Simulation summary

atomic oxygen on the Al monolayer supported on Ru(0001) at a strain of +0.5% | the mean of r2SCAN and BEEF-vdW | adsorption energy of atomic oxygen at 1/4 monolayer coverage: -4.58 eV | ω<sub>⊥</sub> of adsorbed O at θ = 1/4 ML: 476 cm^-1 | surface–subsurface layer swap energy with adsorbed O: 1.2 eV/atom
O/Fe/Co/Fe(110) | the mean of r2SCAN and BEEF-vdW | adsorption energy of atomic oxygen at 1/4 monolayer coverage: -3.31 eV | ω<sub>⊥</sub> of adsorbed O at θ = 1/4 ML: 460 cm^-1 | surface–subsurface layer swap energy with adsorbed O: 0.24 eV/atom
oxygen adlayer on a V(110) slab strained by +0.5% | BEEF-vdW (VASP, free layers: 3, k points: 12, layers: 6) | adsorption energy of atomic oxygen at 1/4 monolayer coverage: -4.91 eV | ω<sub>⊥</sub> of adsorbed O at θ = 1/4 ML: 493 cm^-1
oxygen on a monolayer of Sc on Hf(0001) | BEEF-vdW (VASP, free layers: 2, k points: 12, layers: 4) | adsorption energy of atomic oxygen at 1/4 monolayer coverage: -5.87 eV